Simulation summary

## InSb (P4/mmm)
SCAN results
electronic DOS in a window of about ±0.2 eV centered on the Fermi energy: 0.523 states/eV per atom
average electron speed at the Fermi level: 11.09 10⁵ m/s